Simulation summary

When a single Pd adatom at an A step (with a square microfacet) of Pt(111) is calculated with PBEsol, the distance to the closest Pt atom at the foot of the step is 2.61 Å, the qB at the foot of the step is 0.12 e and the Hirshfeld spin moment, absolute value, at the step's foot is 0.00 μ_B.